We ran optB88-vdW on LiNH$_2$O$_3$ (space group #14) (remark: doubtful) and found that its hole effective mass (harmonic mean over directions) is 6.408 m_e.
We ran r2SCAN on MgZnCd$_4$O$_6$ (space group #8) and found that its hole effective mass (harmonic mean over directions) is 0.435 m_e.